Within HSE06 on r²SCAN geometries, an O atom (bonded to 4 In; to 3 In without the defect; 3.99 Å from the defect) at interstitial H (charge -1; as a hydroxyl; nearest metals Ga at 2.5 Å, In at 2.6 Å, In at 2.8 Å, In at 2.8 Å and In at 3.1 Å) in low-density amorphous structure of InGaZnO₄ at 5.24 grams per cubic centimetre (remark: such values missed their lab check; a learned potential made the glass; metals trap two of the electrons, and in HSE06 such forms are almost never as stable as charge +1) is found to have a ¹⁷O QCC (C_Q) of 4.04 MHz.

Within HISS, Mg on Si's site next to interstitial H in alpha-quartz SiO2 (P3221) (net spin 1 μB at charge +2 and 0 μB at charge +1) (remark: it has rearranged away from the named sites; the same atoms are lower as another defect; this method missed its lab check) is found to have a double donor level (+1/+2) above E_v of 1.06 eV and a double donor level (+1/+2) below E_c of 7.91 eV.